Formula	Symmetry	System	Functional	Remark	Work function [eV]
MoSeTe	R3m	isolated sheet, thickness of 4 layers	r2SCAN+rVV10	doubtful	5.58